{"compound": "W2CuRh", "space_group": "Pmm2", "method": "HSE12", "density of states within about 0.2 eV of the Fermi level [states/eV per atom]": 0.423, "mean Fermi velocity [10⁵ m/s]": 6.133}
{"compound": "La4Ni2Zn2BC", "space_group": "I4/mmm", "method": "TM", "density of states within about 0.2 eV of the Fermi level [states/eV per atom]": 0.774}
{"compound": "LuCuGa", "space_group": "P63/mmc", "method": "HSE06", "density of states within about 0.2 eV of the Fermi level [states/eV per atom]": 0.361, "shear modulus (Hill average) [GPa]": 57.01, "Young's modulus (Hill average) [GPa]": 140.0, "Poisson's ratio (Hill average)": 0.228, "longitudinal speed of sound in a polycrystal [km/s]": 4.185, "transverse speed of sound in a polycrystal [km/s]": 2.484}
{"compound": "CuPbBi", "space_group": "F-43m", "method": "GGA-PBEsol", "density of states within about 0.2 eV of the Fermi level [states/eV per atom]": 0.340, "mean Fermi velocity [10⁵ m/s]": 5.991, "shear modulus (Hill average) [GPa]": 14.75, "Young's modulus (Hill average) [GPa]": 41.07, "elastic constant C11 [GPa]": 114.7, "elastic constant C12 [GPa]": 37.94}
{"compound": "TiSi (titanium monosilicide)", "space_group": "P63/mmc", "method": "GGA-PBEsol", "density of states within about 0.2 eV of the Fermi level [states/eV per atom]": 0.577, "mean Fermi velocity [10⁵ m/s]": 4.893}
{"compound": "TiRh2Al3", "space_group": "P4/mmm", "system": "+0.75% biaxial strain in the (001) plane", "method": "AM05", "density of states within about 0.2 eV of the Fermi level [states/eV per atom]": 0.405, "energy relative to the unstrained cell [meV/atom]": 1.034, "mean in-plane stress, positive in tension [GPa]": 1.754}
{"compound": "MnNiO2", "space_group": "Cmmm", "system": "at 12 GPa", "method": "GGA-PBEsol", "density of states within about 0.2 eV of the Fermi level [states/eV per atom]": 0.670, "spin polarisation near the Fermi level [%]": 12.73, "largest spin moment on one atom [μB]": 3.686}
{"compound": "VCrIr3Mn3", "space_group": "P-6m2", "method": "optB88-vdW", "density of states within about 0.2 eV of the Fermi level [states/eV per atom]": 1.373}
{"compound": "VCo3Zn2", "space_group": "P4/mmm", "method": "HSEsol", "density of states within about 0.2 eV of the Fermi level [states/eV per atom]": 0.280}
{"compound": "Al2ZrN2", "space_group": "R-3m", "method": "rVV10", "density of states within about 0.2 eV of the Fermi level [states/eV per atom]": 0.243, "shear modulus (Hill average) [GPa]": 103.6, "Young's modulus (Hill average) [GPa]": 255.2, "elastic constant C11 [GPa]": 367.8, "elastic constant C12 [GPa]": 87.33, "elastic constant C13 [GPa]": 63.43}
{"compound": "MnFeZn4", "space_group": "P4/mmm", "method": "BLYP", "density of states within about 0.2 eV of the Fermi level [states/eV per atom]": 0.555, "spin polarisation near the Fermi level [%]": -26.26, "largest spin moment on one atom [μB]": 2.861}
{"compound": "CoCuAl4", "space_group": "R-3m", "system": "on the lattice of PtCuAl4", "method": "HSE06", "density of states within about 0.2 eV of the Fermi level [states/eV per atom]": 0.411}
{"compound": "HfNi2Si2", "space_group": "I4/mmm", "method": "WC", "density of states within about 0.2 eV of the Fermi level [states/eV per atom]": 0.525}
{"compound": "Ba2GaAl", "space_group": "R3m", "system": "+1.5% biaxial strain in the (0001) plane", "method": "r²SCAN", "density of states within about 0.2 eV of the Fermi level [states/eV per atom]": 0.467, "energy relative to the unstrained cell [meV/atom]": 3.765, "mean in-plane stress, positive in tension [GPa]": 0.959}
{"compound": "AuB", "space_group": "I4/mmm", "system": "on the lattice of PtB", "method": "GGA-PBEsol", "density of states within about 0.2 eV of the Fermi level [states/eV per atom]": 0.420, "mean Fermi velocity [10⁵ m/s]": 6.957, "Drude plasma energy (mean over directions) [eV]": 6.669, "Drude plasma energy (in the basal plane) [eV]": 7.530, "Drude plasma energy (along c) [eV]": 4.476, "resistivity times mean free path, ρλ (mean over directions) [10⁻¹⁶ Ω m²]": 8.566}
{"compound": "HfTiZnIn", "space_group": "P4mm", "system": "-1.2% biaxial strain in the (001) plane", "method": "GGA-PBEsol", "density of states within about 0.2 eV of the Fermi level [states/eV per atom]": 0.916, "mean Fermi velocity [10⁵ m/s]": 2.878, "energy relative to the unstrained cell [meV/atom]": 2.699, "mean in-plane stress, positive in tension [GPa]": -2.107}
{"compound": "PtRhCu2", "space_group": "Fm-3m", "method": "r²SCAN", "density of states within about 0.2 eV of the Fermi level [states/eV per atom]": 1.129, "mean Fermi velocity [10⁵ m/s]": 2.619, "spin polarisation near the Fermi level [%]": -72.76, "largest spin moment on one atom [μB]": 0.886}
{"compound": "Mo3B4", "space_group": "Immm", "method": "GGA-PBEsol", "density of states within about 0.2 eV of the Fermi level [states/eV per atom]": 0.434, "shear modulus (Hill average) [GPa]": 192.3, "Young's modulus (Hill average) [GPa]": 482.1, "Poisson's ratio (Hill average)": 0.253, "longitudinal speed of sound in a polycrystal [km/s]": 8.387, "transverse speed of sound in a polycrystal [km/s]": 4.820}
{"compound": "TiNbGe", "space_group": "Pmmn", "method": "r²SCAN", "density of states within about 0.2 eV of the Fermi level [states/eV per atom]": 0.581}
{"compound": "Co2Ni3Ag", "space_group": "P4/mmm", "system": "-1.5% biaxial strain in the (001) plane", "method": "HSE06", "density of states within about 0.2 eV of the Fermi level [states/eV per atom]": 0.347, "spin polarisation near the Fermi level [%]": -38.81, "largest spin moment on one atom [μB]": 2.079, "mean in-plane stress, positive in tension [GPa]": -5.061}
{"compound": "ordered Sn0.3Si0.7", "space_group": "I-4m2", "system": "at 1.5 GPa", "method": "GGA-PBEsol", "density of states within about 0.2 eV of the Fermi level [states/eV per atom]": 0.150}
{"compound": "CsCl-type PdLi", "method": "vdW-DF3-opt2", "density of states within about 0.2 eV of the Fermi level [states/eV per atom]": 0.344, "mean Fermi velocity [10⁵ m/s]": 7.513}
{"compound": "Pd5ZnAs", "space_group": "P4/mmm", "system": "on the lattice of Pd5ZnP", "method": "r²SCAN", "density of states within about 0.2 eV of the Fermi level [states/eV per atom]": 0.340}
{"compound": "BaPdLiGa", "space_group": "R3m", "method": "LDA", "density of states within about 0.2 eV of the Fermi level [states/eV per atom]": 0.739, "mean Fermi velocity [10⁵ m/s]": 3.254}